MnTiTe2 (P4/mmm, no. 123) / r2SCAN+rVV10 / ΔEf: -0.55 eV atom⁻¹
LiCo3Ni4H2 (P-3m1, no. 164) / r2SCAN / mean atomic volume: 9.0 A^3/atom
Y3S5 (P21/c) / r2SCAN+rVV10 / net spin moment: 0.00 μ_B/atom
Ta2WO7 (P2_1/c, no. 14) / PET-MAD, harmonic, on a structure that the potential relaxed and DFT didn't / frequency of the softest zone-centre optic mode with a machine-learning interatomic potential (negative when imaginary): 20 cm-1 / ω_max(Γ) (MLIP, no LO-TO splitting): 917 cm-1 / minimum phonon frequency over cell-doubling q-points with a machine-learned interatomic potential (negative values denote imaginary frequencies): 10 cm-1 / imaginary soft-mode frequency from an ML potential (most negative value, 0 if none): 0 cm-1 / maximum phonon frequency (machine-learning potential): 930 cm-1 / average phonon frequency from a machine-learning interatomic potential: 367 cm-1
MnCu7Al2Si2 (P2/c) / r2SCAN / ρ_calc: 6.66 g cm⁻³ / E_hull (compound itself excluded from the hull): 235 meV per atom / E_coh per atom: 3.88 eV atom⁻¹ / DOS at EF: 0.33 per eV per atom
Co2IrO4 (P-3m1) / r2SCAN+U / ΔEf: -1.02 eV atom⁻¹
CO2 (Ima2, no. 46) / HSE06 / calculated band gap: 6.01 eV
Ni16O15(OH)2 (P-3m1) / r2SCAN+U+rVV10 / net spin moment: 0.06 μ_B/atom
ScPd2Ga (Fm-3m, no. 225) / r2SCAN / ΔEf: -0.88 eV atom⁻¹
CuMgV2O6 (Pna2_1, no. 33) / r2SCAN+U / ΔEf: -2.28 eV atom⁻¹
NiFe2Cl6 (C2/c, no. 15) / r2SCAN+U+rVV10 / ΔEf: -1.16 eV atom⁻¹
YAlMoN4 (Cmcm) / r2SCAN / calculated smallest direct gap: 1.40 eV